DFT results

compound; symmetry; case; functional; remark; surface energy per unit area [J/m^2]
NbNi4P2; P4_2/mnm; (001) face, film 8.8 angstroms in thickness; MACE-MPA-0 (machine-learned potential); -; 2.0
TiGaAl; I4_1/amd; (001) face, film 12.0 angstroms in thickness; LDA; -; 1.9
SrHgPb; P63mc; (11-20) surface, 5.0 Å film; PET-OMat-S (machine-learned potential); -; 0.5
YNiZn3; P2_1/m; (010) face, film 4.0 angstroms in thickness; PET-OMat-S (machine-learned potential); -; 1.1
HfZrCSb; P-3m1; (11-20) face, film 8.5 angstroms in thickness; r2SCAN+SOC; doubtful: it includes the strain energy of another functional's geometry; 1.7
Ir3Cu4Al3; P2/m; (100) face, film 5.6 angstroms in thickness; r2SCAN+SOC; doubtful: it includes the strain energy of another functional's geometry; 2.0
TaAs; P6_3/mmc; (10-10) face, film 14.4 angstroms in thickness; PET-OMat-S (machine-learned potential); -; 1.3
YCu4Zn2; I4/mmm; (100) face, film 9.5 angstroms in thickness; PBEsol; -; 1.7
Ba2Zn2PAsO; Cm; (010) face, film 6.1 angstroms in thickness; SevenNet-l3i5 (machine-learned potential); -; 0.5
TaMo2CN2; P-6m2; (11-20) surface, 7.2 Å film; optB88-vdW; doubtful: it includes the strain energy of another functional's geometry; 3.1
Fe3PtNi2; Pmma; (100) surface, 5.5 Å film; r2SCAN; doubtful: it includes the strain energy of another functional's geometry; 2.4
Fe4Pt5Ni; P4/mmm; (101) face, film 10.6 angstroms in thickness; PBEsol; -; 2.4